First-principles data

Calculations on Al$_{2}$Au$_{2}$SrY (space group Pmn2$_{1}$) with r²SCAN+rVV10 yield a density of electronic states g(E) within roughly 0.4 eV on either side of the Fermi level of 0.521 states/eV per atom.
Calculations on antimony at the selenium position ($\mathrm{Sb_{Se}}$) (site 6 of 6) in HfSSe$_{3}$Ti (space group P3m1) (substituted fraction x = 1/18) with r²SCAN+D3(BJ) yield a density of electronic states g(E) within roughly 0.4 eV on either side of the Fermi level of 0.334 states/eV per atom.
Calculations on Hf substituting for La in LaRh2P2 (space group Cmme) (1 in 6) with r²SCAN+SOC yield a density of electronic states g(E) within roughly 0.4 eV on either side of the Fermi level of 0.478 states/eV per atom.
Calculations on boron at the carbon position ($\mathrm{B_{C}}$) (next to 2 Hf, 3 Ta and 1 V) in C$_{4}$HfTa$_{4}$V (space group P2/m) (substituted fraction x = 1/16) with HISS yield a density of electronic states g(E) within roughly 0.4 eV on either side of the Fermi level of 0.230 states/eV per atom.
Calculations on a sheet of NbMoS4 (under +4% of biaxial strain in its plane) with r²SCAN+rVV10 yield a density of electronic states g(E) within roughly 0.4 eV on either side of the Fermi level of 0.457 states/eV per atom.
With vdW-DF3-opt1, we obtain for platinum at the copper position ($\mathrm{Pt_{Cu}}$) in CuSc$_{4}$Zr (space group P4/mmm) (substituted fraction x = 1/4) a density of electronic states g(E) within roughly 0.4 eV on either side of the Fermi level of 1.344 states/eV per atom.
Calculations on CrPt$_{12}$Sn$_{3}$ (space group P4/mmm) with OFR2 yield a density of electronic states g(E) within roughly 0.4 eV on either side of the Fermi level of 0.644 states/eV per atom, a spin polarization near the Fermi level of 38.19 % and a max. atomic spin moment m$_{s}$ of 2.997 μ_B.
Calculations on a neutral In-on-Au antisite in Au3In (space group Pm-3m) (32-atom cell) with HSE06 hybrid DFT (remark: doubtful) yield a density of electronic states g(E) within roughly 0.4 eV on either side of the Fermi level of 0.289 states/eV per atom.
Calculations on cobalt at the titanium position ($\mathrm{Co_{Ti}}$) in 1T-Te$_{2}$Ti (space group P$\bar{3}$m1) (substituted fraction x = 1/9) with rVV10 yield a density of electronic states g(E) within roughly 0.4 eV on either side of the Fermi level of 0.580 states/eV per atom.
With DFT (PBEsol), we obtain for ordered InP$_{0.5}$As$_{0.5}$ (space group P4/mmm) a density of electronic states g(E) within roughly 0.4 eV on either side of the Fermi level of 0.536 states/eV per atom.
Calculations on a neutral barium vacancy ($\mathrm{V_{Ba}}$) in Ba$_{2}$LaO$_{7}$Ti$_{2}$ (space group I4/mmm) (24-atom supercell) with DFT (PBEsol) yield a density of electronic states g(E) within roughly 0.4 eV on either side of the Fermi level of 0.000 states/eV per atom.
With DFT-LDA, we obtain for gold at the platinum position ($\mathrm{Au_{Pt}}$) (site 1 of 2) in D022 Pt$_{3}$V (substituted fraction x = 1/24) a density of electronic states g(E) within roughly 0.4 eV on either side of the Fermi level of 0.937 states/eV per atom, a spin polarization near the Fermi level of 14.89 %, a net spin magnetization integrated over the cell of 3.213 μ_B and a max. atomic spin moment m$_{s}$ of 0.608 μ_B.
Calculations on a neutral C interstitial in VTaC2 (space group P3) (36-atom cell) with r2SCAN meta-GGA yield a density of electronic states g(E) within roughly 0.4 eV on either side of the Fermi level of 0.420 states/eV per atom.
Calculations on PbRu2ZrO6 (space group R3) with DFT-LDA yield a density of electronic states g(E) within roughly 0.4 eV on either side of the Fermi level of 0.667 states/eV per atom, a spin polarization near the Fermi level of -15.64 % and a max. atomic spin moment m$_{s}$ of 0.455 μ_B.
Calculations on PtRhY (space group C2/m) with r2SCAN meta-GGA yield a density of electronic states g(E) within roughly 0.4 eV on either side of the Fermi level of 0.702 states/eV per atom.
With r2SCAN meta-GGA, we obtain for a neutral Zn vacancy in LaIrZn (space group Pnma) (24-atom cell) a density of electronic states g(E) within roughly 0.4 eV on either side of the Fermi level of 0.468 states/eV per atom.
With rVV10, we obtain for neutral antisite titanium on the hafnium sublattice ($\mathrm{Ti_{Hf}}$) in ordered Hf$_{0.5}$Ti$_{0.5}$Al$_{2}$ (space group F$\bar{4}$3m) (48-atom supercell) a density of electronic states g(E) within roughly 0.4 eV on either side of the Fermi level of 0.454 states/eV per atom.
Calculations on Cd substituting for Ag (site 3 of 4) in Pd3Ag7 (space group P-1) (1 in 21) with r²SCAN+SOC yield a density of electronic states g(E) within roughly 0.4 eV on either side of the Fermi level of 0.277 states/eV per atom.
Calculations on lead at the tin position ($\mathrm{Pb_{Sn}}$) in Au$_{4}$Ca$_{3}$Sn (space group R$\bar{3}$m) (substituted fraction x = 1/4) with r²SCAN+rVV10 yield a density of electronic states g(E) within roughly 0.4 eV on either side of the Fermi level of 0.374 states/eV per atom.
With r2SCAN meta-GGA, we obtain for a neutral aluminum vacancy ($\mathrm{V_{Al}}$) (next to 9 Al and 3 Cu) in Al$_{3}$CoCu (space group R3m) (35-atom supercell) a density of electronic states g(E) within roughly 0.4 eV on either side of the Fermi level of 0.454 states/eV per atom, a spin polarization near the Fermi level of -20.82 %, a net spin magnetization integrated over the cell of 11.76 μ_B and a max. atomic spin moment m$_{s}$ of 1.725 μ_B.
With DFT (PBEsol), we obtain for AgY$_{5}$ (space group P4/mmm) a density of electronic states g(E) within roughly 0.4 eV on either side of the Fermi level of 1.428 states/eV per atom, a Hill shear modulus of 26.07 GPa, an aggregate Young's modulus Y (VRH) of 66.11 GPa, a single-crystal elastic constant C11 of 83.21 GPa, a single-crystal elastic constant C12 of 23.25 GPa and a single-crystal elastic constant C13 of 36.70 GPa.
With HSE06 hybrid DFT, we obtain for Ag$_{16}$BiCa$_{4}$Sb$_{3}$ (space group P$\bar{4}$3m) a density of electronic states g(E) within roughly 0.4 eV on either side of the Fermi level of 0.323 states/eV per atom and a mixing energy relative to CaAg$_{4}$Bi and CaAg$_{4}$Sb in the F$\bar{4}$3m structure of -0.952 meV per atom.
Calculations on Se substituting for As in GaAlNAs (space group P2221) (1 in 8) with HSE06 hybrid DFT yield a density of electronic states g(E) within roughly 0.4 eV on either side of the Fermi level of 0.058 states/eV per atom.
Calculations on AuSi$_{2}$SrZn (space group I$\bar{4}$m2) with MS0 yield a density of electronic states g(E) within roughly 0.4 eV on either side of the Fermi level of 0.218 states/eV per atom.
With r2SCAN meta-GGA, we obtain for AsPt (space group P$\bar{3}$m1) a density of electronic states g(E) within roughly 0.4 eV on either side of the Fermi level of 0.384 states/eV per atom.
With WC, we obtain for NbPd14Zn (space group P4/mmm) a density of electronic states g(E) within roughly 0.4 eV on either side of the Fermi level of 1.044 states/eV per atom.
With DFT (PBEsol), we obtain for Co$_{8}$Fe$_{4}$Ga$_{3}$In (space group Pm$\bar{3}$m) a density of electronic states g(E) within roughly 0.4 eV on either side of the Fermi level of 0.529 states/eV per atom, a spin polarization near the Fermi level of -14.71 %, a max. atomic spin moment m$_{s}$ of 2.788 μ_B and a mixing energy relative to FeCo$_{2}$Ga and FeCo$_{2}$In in the Fm$\bar{3}$m structure of 8.422 meV per atom.
With DFT (PBEsol), we obtain for a neutral manganese vacancy ($\mathrm{V_{Mn}}$) (next to 2 Fe and 10 Mn) in FeMn$_{7}$ (space group Fm$\bar{3}$m) (32-atom supercell) (remark: doubtful: the cells may be in different spin or electronic states, so their differences needn't come from the stated change) a density of electronic states g(E) within roughly 0.4 eV on either side of the Fermi level of 1.326 states/eV per atom, a spin polarization near the Fermi level of -6.09 %, a net spin magnetization integrated over the cell of 0.653 μ_B and a max. atomic spin moment m$_{s}$ of 1.250 μ_B.
With DFT (PBEsol), we obtain for iron at the rhodium position ($\mathrm{Fe_{Rh}}$) in Al$_{2}$NbNi$_{8}$Rh (space group P4/mmm) (substituted fraction x = 1/4) a density of electronic states g(E) within roughly 0.4 eV on either side of the Fermi level of 0.899 states/eV per atom, a spin polarization near the Fermi level of -10.68 %, a net spin magnetization integrated over the cell of 3.543 μ_B and a max. atomic spin moment m$_{s}$ of 1.138 μ_B.
With TPSS, we obtain for zirconium at the tantalum position ($\mathrm{Zr_{Ta}}$) in L12 Rh$_{3}$Ta (substituted fraction x = 1/8) a density of electronic states g(E) within roughly 0.4 eV on either side of the Fermi level of 0.627 states/eV per atom.
With r2SCAN meta-GGA, we obtain for neutral oxygen at an interstitial site ($\mathrm{O_{i}}$) in BaCuGa$_{3}$ (space group I4mm) (25-atom supercell) a density of electronic states g(E) within roughly 0.4 eV on either side of the Fermi level of 0.397 states/eV per atom.
With HSE03, we obtain for Si$_{2}$Ti$_{2}$W (space group P4/mbm) a density of electronic states g(E) within roughly 0.4 eV on either side of the Fermi level of 0.354 states/eV per atom.